tetradymite-type Bi₂Te₂Se
functional: Boltzmann equation in r2SCAN+rVV10
coherence fraction κ_C/(κ_P + κ_C) at 300 K from r2SCAN BTE calculations: 6.00 %
highest-to-lowest directional ratio of lattice thermal conductivity κ_l at 300 K obtained by solving the BTE with r2SCAN force constants: 3.42
κ_lat along the lowest-conductivity axis (T = 300 K, r2SCAN+rVV10): 0.71 W/(m·K)
mode-averaged phonon linewidth normalized by frequency at 300 K in r2SCAN with van der Waals corrections: 3.1 %
average κ_L at 300 K (BTE, r2SCAN): 1.86 W/(m·K)
lab value: thermal conductivity 0.013 W/(cm K) (300 K, lattice part, n-type)

Ti₅O₂ (space group #12)
functional: DFT (r2SCAN)
theoretical density: 4.98 g/cc
energy above the lowest-energy combination of other phases: 17 meV per atom
E_coh: 5.87 eV per atom
DOS(E_F): 0.48 per eV per atom

arsenopyrite-type RuSbTe
functional: DFT (r2SCAN)
V/N: 22 Å³ per atom

Mo₃Fe₃C (space group #227)
functional: r2SCAN+DMFT at 600 K with a fixed double counting
change in resistivity ρ on lowering the assumed scattering rate from Γ to Γ/10: 25 %
electronic thermal conductivity κ_e in the paramagnetic state at 600 K from DMFT: 18.0 W/(m·K)

UCo₂Ga (space group #11)
functional: DFT (r2SCAN)
shear modulus μ: 53 GPa
tensile modulus: 135 GPa

MnCuGa (space group #194)
functional: DFT (r2SCAN)
V/N: 14 Å³ per atom

YInSe₃ (space group #160)
functional: r2SCAN+rVV10
shear modulus μ: 19 GPa
tensile modulus: 47 GPa

NaZr₃Te₆ (space group #162), (0001) facet
functional: DFT (r2SCAN)
E_surf: 0.1 J/m²

YHf₂N₂ (space group #71), (103) facet
functional: DFT (r2SCAN)
work function φ: 3.1 eV

hexagonal YGaO₃ (space group #185)
functional: G₀W₀@r2SCAN (with r2SCAN's spin-orbit coupling added)
minimum vertical band gap from one-shot GW with spin-orbit coupling: 5.36 eV
computed energy of the minimum direct gap above E_g in G₀W₀ with SO coupling: 0.00 eV

In11S16 (space group P-4m2)
functional: r2SCAN+rVV10
plasma frequency along the a axis: 2.10 eV
plasma frequency along the b axis: 2.10 eV
plasma frequency along the c axis: 1.85 eV
maximum directional plasma frequency ω_p,max: 2.10 eV

NiV₂O₆ (space group #2)
functional: Boltzmann equation in r2SCAN+U
remark: without scattering by spins
lattice thermal conductivity anisotropy κ_max/κ_min at 300 K (r2SCAN+U, BTE): 1.47
lattice thermal conductivity along the least conductive direction at 300 K (BTE, r2SCAN+U): 4.67 W/(m·K)
average lattice thermal conductivity at 300 K from the Boltzmann transport equation with r2SCAN+U: 5.82 W/(m·K)
κ_l,avg at T = 300 K and grain size d = 20 nm from r²SCAN+U: 2.79 W/(m·K)